DFT results

At the rev-vdW-DF2 level, the band of the antisymmetric Si-O stretch of O bonded to C and Si (mixed with the O-C stretch of CH3 bonded to O; one mode per cell) at the reacting site after the step O-H* + SiPh(OMe)3 → O-SiPh(OMe)2* + MeOH on α-cristobalite SiO2(101) with a single-silanol density of 4.9 nm⁻² (cell area 1.6 nm²) (remark: such values missed their lab check in r2SCAN+rVV10; the product may have lower forms) shows a vibrational frequency in the harmonic approximation of 778 1/cm.